| compound | system | method | Pt-H Mayer bond order (additional bond between the two reactants) | C-C distance (additional bond between the two reactants) [Å] | C-C Mayer bond order (additional bond between the two reactants) | total Hirshfeld charge on the first reactant's atoms [e] |
|---|---|---|---|---|---|---|
| intermediate of the gas-phase ligand exchange Pt(CH3)3Cp + Zn(C2H5)2 → Pt(C2H5)(CH3)2Cp + Zn(C2H5)(CH3) | singlet, with both the old and the new bonds | ωB97X-D3(BJ) | 0.15 | 4.22 | 0.13 | -0.15 |